Calculated properties

| Formula | Symmetry | Case | Functional | Remark | log₁₀ D (D in m²/s) at 100 °C | log₁₀ D (D in m²/s) at 400 °C | log₁₀ D (D in m²/s) at 800 °C | Diffusion activation energy Q (from the slope of the Arrhenius plot at 400 °C) [eV] | log₁₀[D₀/(m² s⁻¹)] at 400 °C |
|---|---|---|---|---|---|---|---|---|---|
| RhSi | Pnma | P migration by the interstitial mechanism, at rest P takes a site of Si and pushes that atom out, in the slowest direction, along [100] | r2SCAN + harmonic transition-state theory | not checked against measurements; the lowest interstitial has a host atom off its site, which may take a high barrier to reach; in the undisturbed crystal it would dissolve less, bind to vacancies more strongly and perhaps move faster; one saddle of the network is mostly a move of host atoms, with an assumed prefactor; one hop wasn't confirmed by a DFT saddle, so a barrier may be higher; most of the impurity would be trapped at vacancies, so a measured diffusivity would be lower; reaching this path from the most stable site may cost more | -25.1 | -17.1 | -13.4 | 1.33 | -7.2 |